First-principles data

| formula | space group | method | μ_eff (free f ion, 300 K) [μ_B] |
|---|---|---|---|
| Tm2TiO5 | Pnma | the free ion's multiplets | 7.6 |
| TbSeBr | Pmmn | the free ion's multiplets | 9.7 |
| orthorhombic perovskite samarium scandium oxide | - | the free ion's multiplets | 1.6 |
| Pr3TmO6 | R-3 | the free ion's multiplets | 7.6 |